| Crystal | System | Method | Remark | Result |
|---|---|---|---|---|
| MgZnO2:Si (Pmc2₁, No. 26) with Si substituting for 3.12% of the Mg (6.6×10²⁰ cm⁻³) | ordered alloy host at its undoped r2SCAN lattice constants, with a periodic neutral impurity array | r²SCAN | the same calculation in HSE06 missed its lab check | change from spin-orbit coupling in the optical effective mass (undoped host with as many electrons in rigid bands) 0.0 % |
| Ge-doped BAs (F-43m, 3.12% of B sites substituted, 1.1×10²¹ cm⁻³) | periodically repeated neutral dopants, lattice constants fixed at the undoped r2SCAN values | r²SCAN | the same calculation in HSE06 missed its lab check | change from spin-orbit coupling in the optical effective mass (undoped host with as many electrons in rigid bands) 0.0 % |
| Si3Ge (P-4m2) with In on 0.521% of the Si sites (1.9×10²⁰ cm⁻³) | ordered alloy, periodic array of neutral dopants, site beside 2 Si and 2 Ge, at the undoped r2SCAN lattice, site symmetry mm2 | r²SCAN | the same calculation in HSE06 missed its lab check; another form is close in energy, and other methods may prefer it | change from spin-orbit coupling in the optical effective mass (undoped host with as many holes in rigid bands) 13 % |
| ZnO:La (P6₃mc) with [La] = 5.9×10²⁰ cm⁻³ (1.39% of Zn sites) | periodically repeated neutral dopants, lattice constants fixed at the undoped r2SCAN values | r²SCAN | the same calculation in HSE06 missed its lab check | change from spin-orbit coupling in the optical effective mass (undoped host with as many electrons in rigid bands) 0.0 % |
| InSb (F-43m) with Ge on 6.25% of the In sites (9.0×10²⁰ cm⁻³) | periodic array of neutral dopants, at the undoped r2SCAN+rVV10 lattice | r²SCAN | the same calculation in HSE06 missed its lab check | change from spin-orbit coupling in the optical effective mass (undoped host with as many electrons in rigid bands) 1 % |
| Si-doped GaSb (F-43m, 6.25% of Ga sites substituted, 1.1×10²¹ cm⁻³) | periodically arranged neutral dopants, cell fixed to the undoped r2SCAN+rVV10 one | r²SCAN | the same calculation in HSE06 missed its lab check | change from spin-orbit coupling in the optical effective mass (undoped host with as many electrons in rigid bands) 2 % |
| cubic SrTiO3 (Pm-3m) with a 6.25% Nb fraction on the Ti sublattice (1.0×10²¹ cm⁻³) | periodically repeated neutral dopants, lattice constants fixed at the undoped r2SCAN values | r²SCAN | the same calculation in HSE06 missed its lab check; forms that distort the whole host were lower | change from spin-orbit coupling in the optical effective mass (undoped host with as many electrons in rigid bands) 1 % |
| SiGe (F-43m) with Mg on 6.25% of the Si sites (1.5×10²¹ cm⁻³) | ordered alloy, periodic array of neutral dopants, at the undoped r2SCAN lattice | r²SCAN | the same calculation in HSE06 missed its lab check | change from spin-orbit coupling in the optical effective mass (undoped host with as many holes in rigid bands) 3 % |
| 3C-SiC crystal (F-43m) with 1.5×10²¹ oxygen atoms per cubic centimeter incorporated on 3.12% of its carbon sites | periodic dopant array, charge state q = 0, cell fixed to the undoped r2SCAN lattice, local symmetry 3m | r²SCAN | the same calculation in HSE06 missed its lab check; another form is close in energy, and other methods may prefer it | change from spin-orbit coupling in the optical effective mass (undoped host with as many electrons in rigid bands) 0.0 % |